Computed values

[r2SCAN] Sr4Si4C3 in P2_1, #4, temperature: 400: LTC in the direction of easiest heat flow at 400 K from the phonon Boltzmann equation at the r2SCAN level = 0.88 W/mK, lattice contribution to the thermal conductivity at 400 K (directional average, single isotope per element, r2SCAN + BTE) = 0.62 W/mK, four-phonon contribution to the total scattering rate of heat-carrying phonons at 400 K (BTE, r2SCAN) = 21.6 %, phonon MFP at 50% of cumulative κ_L at 400 K from the Boltzmann transport equation with r2SCAN = 6.1 nm, lattice thermal conductivity along the a axis at 400 K from the Boltzmann transport equation with r2SCAN = 0.88 W/mK, b-axis κ_l at T = 400 K obtained by solving the BTE with the r²SCAN functional = 0.49 W/mK
[r²SCAN+rVV10] Cs2NiSe16 (cesium nickel selenide) in P42_12, #90: mass density = 4.54 g/cm3, signed distance to the hull of all other phases (positive above) = 40 meV per atom, cohesive energy of the solid = 2.91 eV atom⁻¹